| formula | system | theory | remark | intensity-weighted centroid of the harmonic frequencies [cm⁻¹] | anharmonic wavenumber ν̃_anh (Morse approximation) [cm⁻¹] | harmonic frequency with H replaced by D [cm⁻¹] |
|---|---|---|---|---|---|---|
| Q³ α-cristobalite SiO2(101) surface (4.9 SiOH nm⁻²) | band of the antisymmetric C-H stretch of CH3 bonded to Si (6 modes per cell) at the reacting site before the step O-SiMe3* + HfCl4 → O-HfCl3* + SiMe3Cl (earlier: SiMe3(NMe2) binds at O-H and loses NMe2 as HNMe2), cell area 1.6 nm² | r2SCAN+rVV10 | such values missed their lab check in r2SCAN+rVV10 | 3094 | 2968 | 2288 |